Computed values

Calculations on CsCl-type CsBr with DFT (PBE) yield a calculated E$_{gap}$ of 4.64 eV. Experiment gives it a band gap of 7.3 eV (CsCl type, mostly low-temperature values).
With DFT-LDA, we obtain for SrBaSi$_4$ [#119] a density of states within about 0.2 eV of the Fermi energy of 0.290 states/eV per atom.
With DFT (PBEsol), we obtain for the (100) surface of Li3Cl2I [I4/mmm] (11.6 Å film) an E$_{vac}$ − E$_{VBM}$ of 5.12 eV.
Calculations on a freestanding sheet of CoICl with DFT (PBE) yield a density of states within about 0.4 eV of the Fermi energy of 0.826 states/eV per atom, a spin polarisation near the Fermi level of -7.96 % and a largest single-site spin moment (m$_{max}$) of 2.235 μ_B.
Calculations on N$_{\mathrm{O}}$ (site 3 of 4) in Bi$_2$ScLiO$_7$ [#5] (doped with 14.3% nitrogen) with PBEsol0 yield a calculated widest gap in the density of states around E$_F$ of 2.510 eV, a calculated ε(lowest unoccupied) − ε(highest occupied) of 1.909 eV, a cell spin magnetic moment of 1 μ_B and a largest single-site spin moment (m$_{max}$) of 0.826 μ_B.
With DFT (PBE), we obtain for HfCs$_2$F$_6$ [#164] a calculated E$_{gap}$ of 7.22 eV.
With DFT (PBE), we obtain for a (11-20) slab of AlIn$_4$P$_3$As$_2$ [#160] (thickness t = 6.3 Å) a calculated minimum direct band gap of 0.841 eV.
With HSE06 hybrid DFT, we obtain for As substituting for Se in antifluorite Li2Se [Fm-3m] (1 in 16) a calculated widest gap in the density of states around E$_F$ of 3.014 eV, a calculated ε(lowest unoccupied) − ε(highest occupied) of 0.000 eV, a cell spin magnetic moment of 1 μ_B and a largest single-site spin moment (m$_{max}$) of 0.301 μ_B.
Calculations on a (0001) slab of trigonal Te (thickness t = 8.0 Å) with DFT-LDA yield a WF of 5.14 eV. In experiments on Te (P3121), the work function is 4.7 eV (contact potential).
With DFT (PBEsol), we obtain for AlInN$_2$ [#156] a calculated E$_{gap}$ of 0.93 eV. In the lab, Al0.5In0.5N (alloy, wurtzite, P63mc) shows an optical gap of 2.56 eV (film, sputtered on sapphire, degenerate n-type 10^20-10^21 cm-3, Burstein-Moss shifted).
Calculations on Sb$_{\mathrm{Ge}}$ (site 4 of 4) in Sn$_3$SiGe$_4$ [#156] (doped with 25% antimony) with r2SCAN meta-GGA yield a density of states within about 0.4 eV of the Fermi energy of 0.281 states/eV per atom.
Calculations on neutral V$_{\mathrm{S}}$ in Al$_2$S$_3$ [#167] (40-atom host supercell) with PBE+D3(BJ) yield a calculated widest gap in the density of states around E$_F$ of 1.967 eV and a calculated ε(lowest unoccupied) − ε(highest occupied) of 1.967 eV. In the lab, undoped Al2S3 (P61) shows a band gap of 4.1 eV.
Calculations on neutral Al$_{\mathrm{P}}$ (site 2 of 2) in Al$_6$P$_2$AsSb$_3$ [#25] (24-atom host supercell) with PBE0+D3(BJ) yield a calculated widest gap in the density of states around E$_F$ of 0.389 eV, a calculated ε(lowest unoccupied) − ε(highest occupied) of 0.000 eV, a cell spin magnetic moment of 2 μ_B and a largest single-site spin moment (m$_{max}$) of 0.271 μ_B.
With DFT (PBE), we obtain for Al$_{\mathrm{Sn}}$ in SiSn [#166] (doped with 12.5% aluminum) a density of states within about 0.4 eV of the Fermi energy of 0.216 states/eV per atom.
With r2SCAN meta-GGA, we obtain for a neutral S vacancy in rock-salt MgS [Fm-3m] (54-atom cell, Mg-rich) a formation energy of 1.45 eV.
Calculations on the (100) surface of HfIrSi2 [Pmn21] (4.0 Å film) with DFT (PBE) yield a surface energy γ of 1.51 J/m^2.
Calculations on MoWTe$_4$ [#12] with PET-OMat-S+D3(BJ) (machine-learned potential) yield a Hill-averaged shear modulus G$_H$ of 35.93 GPa, a Hill-averaged Young's modulus of 87.69 GPa and a ν (Hill average) of 0.220.
Calculations on the (11-20) surface of Lu [P63/mmc] (8.6 Å film) with WC yield a density of states within about 0.2 eV of the Fermi energy of 1.891 states/eV per atom.
With DFT-LDA, we obtain for a (100) slab of α-ThSi2-type LaSi$_2$ [#141] (thickness t = 6.5 Å) a WF of 3.80 eV.
With DFT (PBE), we obtain for Si5C2Ge3 [Cm] an a-axis length of 6.260 Å, a b of 3.616 Å and a c-axis length of 15.26 Å.
Calculations on rock salt SnSe [#225] with DFT (PBE) yield an a-axis length of 6.056 Å. When SnSe (Fm-3m) is measured, a = 6.02 Å (cF8).
With optB88-vdW, we obtain for SnZrS$_2$Se$_2$ [#6] (remark: doubtful: it includes the strain energy of another functional's geometry) a formation energy from the elements of -1.00 eV atom⁻¹.
Calculations on a (001) slab of MoPt2-type Pt$_2$V [#71] (thickness t = 4.2 Å) with r2SCAN+rVV10 (remark: doubtful: it includes the strain energy of another functional's geometry) yield a surface energy γ of 2.81 J/m^2.
Calculations on VTa$_2$ [#69] with DFT (PBE) yield a density of states within about 0.2 eV of the Fermi energy of 1.452 states/eV per atom and an avg. Fermi velocity v$_F$ of 4.022 10⁵ m/s.
Calculations on neutral V$_{\mathrm{Ge}}$ (site 2 of 3) in Ge$_3$Si$_3$N$_8$ [#6] (28-atom supercell, referenced to the pure elements) with RPBE (remark: doubtful: it includes the strain energy of another functional's geometry) yield a formation energy of 7.86 eV.
Calculations on neutral Sb$_{\mathrm{Ga}}$ in AlGaPSb [#25] (32-atom supercell, referenced to the pure elements) with DFT (PBEsol) yield a formation energy of 1.62 eV.
Calculations on a (0001) slab of SnCu$_3$ [#194] (thickness t = 6.3 Å) with r2SCAN meta-GGA yield a surface energy γ of 1.09 J/m^2.
Calculations on the (110) surface of Li3In [Fm-3m] (9.4 Å film) with DFT (PBEsol) yield a WF of 3.47 eV.
With r2SCAN meta-GGA, we obtain for a (010) slab of Ga$_3$In$_2$P$_5$ [#8] (thickness t = 6.0 Å) an electron affinity of 4.73 eV.
Calculations on AgSe [#216] with r2SCAN+D3(BJ) yield a volume per atom of 25.3 A^3/atom.
With DFT (PBEsol), we obtain for neutral V$_{\mathrm{Ir}}$ in Bi$_2$AgIrLu$_2$ [#160] (24-atom supercell, referenced to the pure elements) a formation energy of 1.36 eV.
Calculations on a (001) slab of rock salt NaBr (thickness t = 8.9 Å) with HSE06@PBE yield an E$_{vac}$ − E$_{VBM}$ of 7.21 eV.